Computed values

Compound & Space group & Case & Theory & Remark & Result & measured \\
\hline
ordered In$_{0.25}$Ga$_{0.75}$Se$_{0.625}$S$_{0.375}$ & No. 156 & -0.75% (0001) biaxial strain & HSE06@PBE & - & computed band gap 1.6 eV & - \\
ordered Hf$_{0.25}$Zr$_{0.25}$Ti$_{0.5}$O$_2$ & No. 44 & - & PBE & - & computed band gap 2.3 eV & - \\
Ga$_3$PAsSb & No. 44 & uniaxially strained by +2.4% along [001], zero transverse strain & PBEsol & doubtful: the gap is so narrow that the bands may be crossed or inverted & computed band gap 0.1 eV & - \\
rock-salt VC & Fm-3m & - & optB86b-vdW & - & density of states within about 0.2 eV of the Fermi level 0.566 states/eV per atom; mean Fermi velocity 4.636 10⁵ m/s; shear modulus (Hill average) 221.7 GPa; Young's modulus (Hill average) 539.0 GPa; elastic constant C11 676.9 GPa; elastic constant C12 135.8 GPa & shear modulus 159 GPa, Young's modulus 421.69 GPa (293 K) \\
cubic Laves phase SrIr$_2$ & - & - & PBEsol & - & lowest optical phonon at the zone centre (negative if imaginary) 28.41 cm⁻¹ & - \\
Cr3FeSi4 & R3 & +3.6% biaxial strain in the (0001) plane & MACE-MPA-0 (machine-learned potential) & - & volume 13 Å³ per atom & - \\
BaPbO$_3$ (barium plumbate) & No. 74 & -0.5% uniaxial strain parallel to [100] & HSE06@PBE & - & computed smallest direct gap 0.501 eV & - \\
ordered Mg$_{0.5}$Zn$_{0.5}$O & No. 31 & - & PBEsol & - & lattice constant a 3.269 Å; lattice constant b 5.607 Å; lattice constant c 5.175 Å; density 4.260 g/cm³; mean distance to the nearest neighbour 1.970 Å & - \\
BaSrCuO$_3$ & No. 44 & +1% (001) biaxial strain & PBE & - & energy relative to the unstrained cell 1.317 meV/atom; mean in-plane stress, positive in tension 1.391 GPa & - \\
Sr2HfTiO6 & I4/m & +3.6% biaxial strain in the (001) plane & PET-OMat-S (machine-learned potential) & - & volume 14 Å³ per atom & - \\
LaLuAl2O6 & I-42m & - & SevenNet-l3i5 (machine-learned potential) & - & lowest optical phonon at the zone centre (negative if imaginary) -153.6 cm⁻¹ & - \\
Cs$_2$LiGaI$_6$ & No. 123 & - & LDA & - & density of states within about 0.2 eV of the Fermi level 0.247 states/eV per atom & - \\
hexagonal boron nitride & - & P = 1 GPa & r²SCAN+rVV10 & - & lattice constant a 2.499 Å; lattice constant c 6.392 Å; density 2.384 g/cm³; mean distance to the nearest neighbour 1.443 Å; shortest distance from B to its first shell of neighbours 1.443 Å; longest distance from B to its first shell of neighbours 1.443 Å & BN (graphite-like, P63/mmc) at ambient pressure: density 2.25 g/cm³ (crystal specific gravity); BN (hexagonal, P63/mmc) at ambient pressure: a = 2.5, c = 6.66 Å (298 K) \\
H2Sb2TiO6 & P-3m1 & - & PBE+D3(BJ) & doubtful & mean electron effective mass 0.56 electron masses & - \\
NaCdSb & No. 62 & +1.6% (001) biaxial strain & MACE-MPA-0 (machine-learned potential) & - & volume 28 Å³ per atom & - \\
NbMoSe$_3$S & No. 156 & -1.5% (0001) biaxial strain & r²SCAN+rVV10 & doubtful: it includes the strain energy of another functional's geometry & energy relative to the unstrained cell 17.45 meV/atom & - \\